Q: What does r²SCAN-D4/SMD//B3LYP-D4 give for the aqueous etch step in which H2O, aided by ethylenediamine (en), breaks the Si-O bond of the SiO2 model cluster Si(OH)2F-OSiH3 (3 added explicit waters, c(etchant) = 1 mol/L, along the associative path) (remark: this method missed its lab check)?
A: The Gibbs energy barrier at 25 °C (largest rise from the reactants or any minimum reached first) is 40.9 kJ/mol and the log10 of the Eyring rate per bond in s⁻¹ (25 °C, 1 mol/L of etchant) is 5.6.